Computed values

According to B3LYP, Cu2SiSe3 [Cc] has a calculated lowest direct bandgap of 1.721 eV.
According to r2SCAN meta-GGA, rhombohedral ruthenium niobium carbide Ru4Nb3C6 [R-3m, #166] has a density ρ of 8.399 g/cm3, a mean NN distance of 2.079 Å, a lattice parameter a of 3.218 Å, a unit-cell parameter c of 49.92 Å and a d_avg (Ru site to first-shell neighbours) of 1.983 Å.
At the DFT (PBEsol) level, tetragonal Al2GaP2As [I4mm, #107] (+1.5% equibiaxial strain in (110), other strain components zero) shows a calculated band-gap energy of 0.00 eV.
At the DFT (PBEsol) level, NaAgMnTe2 [Cm] shows a maximum site-projected spin moment of 4.065 μB.